Computed values

CaFeO3 (Pnma), (100) surface, 5.3 Å film | PBEsol | E_vac − E_VBM: 5.64 eV
Ba2 Mg1 O3(001) surface (C2/c), film thickness 12.5 Å | r²SCAN | E_vac − E_VBM: 4.29 eV